Q: What does r2SCAN+rVV10//rev-vdW-DF2 give for TiO(CH3CH(CH3)O)2 adsorbed on the mixed N/Ti termination of TiN(100) (remark: the same calculation in rev-vdW-DF2 missed its lab check)?
A: The formation energy relative to Ti(s), CH4(g), H2O(g) and H2(g) is -1.69 eV.